{"compound": "Cl-terminated (-111) surface of monoclinic HfO2 with 9.2 Cl atoms per nm²", "system": "ligand transfer Cl* + HBr → Br* + HCl, which hands Br to a top Hf atom (originally bonded to 4 O and 3 Cl), cell area 1.31 nm²", "method": "r2SCAN+rVV10", "remark": "includes the strain of a crowded layer", "Bader charge of the reacting Cl atom at the transition state [e]": -0.50, "Bader charge of the reacting H atom at the transition state [e]": 0.37, "Bader charge of the reacting Br atom at the transition state [e]": -0.52}
{"compound": "cubic BAs", "space_group": "F-43m", "system": "Au_B at the As core of the 30° Shockley partial dislocation, Burgers vector 1/6⟨112⟩, line along ⟨110⟩, glide plane (111), core structure: glide set, with its core atoms paired along the line, one defect per 13.5 Å of line", "method": "r2SCAN meta-GGA", "distance from Au to its nearest atom (at the core, charge 0) [Å]": 2.35, "Löwdin charge of Au (at the core, charge 0) [e]": 0.72, "distance of its best site from the core's centre (charge 0) [Å]": 1.8, "excess Voronoi volume of its best site in the clean core (charge 0) [%]": 6.4}